DFT results

PBEsol predicts that Ti3Pt2NiGe3 (space group No. 156) has a formation energy from the elements of -0.83 eV per atom.

r2SCAN predicts that the (100) surface of Ca3Pd2 (space group P4/mbm) (15.4 Å film) has a mean nearest-neighbour distance of 2.865 Å, a film thickness measured between the outermost atomic centers of 14.18 Å and a shortest interatomic contact of 2.692 Å.

PET-OMAD-S (machine-learned potential) gives Cd5HgS3Se3 (space group No. 8) a formation energy from the elements of -0.53 eV per atom.

vdW-DF-cx predicts that an Ir(Co) center (16-fold site) in FeCo2 (space group No. 160) (sublattice concentration 1/16) has an average DOS within approximately ±0.4 eV of the Fermi level of 1.146 states/eV per atom, a spin polarisation in the vicinity of the Fermi level of -39.26 %, a total spin moment m_s of the cell of 42.58 Bohr magnetons and a highest spin moment of any atom of 2.685 Bohr magnetons.

r2SCAN gives ordered MnGa0.25Al0.75 (space group No. 47) a cell parameter a of 3.688 Å, a b-axis lattice constant of 3.816 Å and a lattice parameter c of 7.641 Å.

r2SCAN predicts that a Cd(In) center in Mg7In2Ga2 (space group No. 12) (sublattice concentration 1/6) has an average DOS within approximately ±0.4 eV of the Fermi level of 0.332 states/eV per atom.

PET-OMat-S (machine-learned potential) gives InAl3As3Sb (space group No. 156) (remark: without LO-TO splitting) a maximum zone-center phonon frequency (no LO-TO splitting) of 353 cm⁻¹.

r2SCAN gives MgCd3ZnTe5(11-20) (space group No. 160) (slab thickness = 9.0 Å) a calculated energy gap of 2.11 eV.

r2SCAN predicts that a V(O)^{0} center in Ba2TiMoO6 (space group No. 139) (30-atom supercell) has a mean radial displacement of the defect's first coordination shell (positive outward) of 0.106 Å and a maximum host-atom displacement of 0.141 Å.

PBEsol predicts that AlInGa2PSb3 (space group No. 6) has a polycrystalline longitudinal sound velocity of 4.232 km/s, a transverse acoustic velocity v_T in polycrystalline form of 2.329 km/s and a Debye temperature (elastic) of 254.8 K.

r2SCAN gives a V(Rh)^{0} center (site 1 of 4) in MgY3Rh8 (space group No. 8) (36-atom supercell) a mean radial displacement of the defect's first coordination shell (positive outward) of -0.029 Å and a maximum host-atom displacement of 0.117 Å.

HSE06 gives ScHfRuCo(110) (space group No. 216) (slab thickness = 6.7 Å) (remark: doubtful) an average DOS within approximately ±0.2 eV of the Fermi level of 0.544 states/eV per atom.

r2SCAN predicts that a Nb(Ru) center in B2 TiRu (space group No. 221) (25% Nb doping) has an average DOS within approximately ±0.4 eV of the Fermi level of 0.836 states/eV per atom.

LDA predicts that Zr4Zn2ON (space group Amm2) has an average DOS within approximately ±0.4 eV of the Fermi level of 0.502 states/eV per atom.

MACE-MPA-0 (machine-learned potential) predicts that La3IrNi2Sn3 (space group P-62m) has an average volume per atom of 22.8 Å³ per atom.

TM gives a V(Ga)^{0} center (site 3 of 5) in Ga5AlN4As2 (space group No. 8) (36-atom supercell) a calculated energy gap between occupied and unoccupied states of 0.000 eV.

BEEF-vdW gives NbCo(10-10) (space group No. 194) (slab thickness = 4.3 Å) a net spin moment of 0.53 μB per atom.

PBEsol+DMFT gives L12-ordered CoNi3 a maximum dynamically screened moment of a d shell in the paramagnetic state of 1.409 Bohr magnetons, a max. d-shell μ_inst of 1.792 Bohr magnetons and a quasiparticle mass renormalization of 3.131.

r2SCAN gives a C(N) center (next to 1 B) in La2YNi2B2N3 (space group No. 139) (sublattice concentration 1/15) a cell parameter a of 3.692 Å, a lattice parameter c of 19.70 Å, a ⟨d_NN⟩ at the dopant site of 1.500 Å and a relative change in mean atomic volume of 0.525 %.

PET-MAD-S 1.6 (machine-learned potential) predicts that Y6RuSb2 (space group No. 189) (remark: without LO-TO splitting) has a maximum zone-center phonon frequency (no LO-TO splitting) of 184 cm⁻¹.

PBEsol predicts that B2 LaTl(110) (slab thickness = 11.1 Å) has an E_surf of 0.80 J/m2.

r2SCAN+D3(BJ) predicts that ZrTiTe4 (space group P2/m) (remark: doubtful) has an average DOS within approximately ±0.4 eV of the Fermi level of 0.360 states/eV per atom.

MS-B86bl gives a (001) film of AgSnMnTe3 (about 9 Å thick (on the ordered crystal's own axes)) a work function of 4.65 eV.

r2SCAN predicts that CoCuSn6(10-10) (space group No. 148) (slab thickness = 7.0 Å) has an E_surf of 0.27 J/m2.